DFT results

According to r2SCAN-D4/SMD//B3LYP-D4 with no outer waters, the aqueous conversion of [TiOCl3(H2O)2]⁻ (distorted octahedral, singlet) to [TiOCl3(H2O)]⁻ (square pyramidal, singlet) (balanced by liquid water) (remark: not checked against measurements) has a standard Gibbs energy change at 25 °C of -3.4 kJ/mol.